Calculated properties

At the DFT-HSE06 level, a Re(Ga) center in zinc-blende GaP (#216) (most stable geometry for each charge state) (remark: not checked against measurements) shows a diagonal component of the isotropic elastic dipole tensor, P11 = P22 = P33 (charge state 0, positive for lattice expansion) of -1.0 eV.
At the DFT-HSE06 level, a Pt(In) center in zinc-blende InP (most stable geometry for each charge state) (remark: the spin is unsure) shows a diagonal component of the isotropic elastic dipole tensor, P11 = P22 = P33 (charge state 0, positive for lattice expansion) of -5.7 eV.
At the DFT-PBEsol level, a Crᵢ center in zinc-blende GaAs (in the most stable geometry along its diffusion pathway) (remark: the same calculation in r2SCAN missed its lab check) shows an elastic dipole P at charge +1, Fermi level at the valence band maximum, with Pij = P δij (positive for expansion of the host) of 5.2 eV.
According to DFT-HSE06, Tc on Si's site in zinc-blende SiGe (F-43m) (an ordered alloy, in its lowest form at each charge) (remark: not checked against measurements) has an elastic dipole P at charge +1, Fermi level at the valence band maximum, with Pij = P δij (positive for expansion of the host) of 2.4 eV.
According to DFT-r2SCAN, Sn on Ta's site in Ta (Im-3m) (remark: the same calculation in PBEsol missed its lab check) has a diagonal component of the isotropic elastic dipole tensor, P11 = P22 = P33 (positive for lattice expansion) of 3.7 eV.
According to DFT-r2SCAN, an Al(Zn) center in zinc telluride ZnTe (#216) (most stable geometry for each charge state) (remark: not checked against measurements) has an elastic dipole P at charge +1, Fermi level at the valence band maximum, with Pij = P δij (positive for expansion of the host) of 2.3 eV.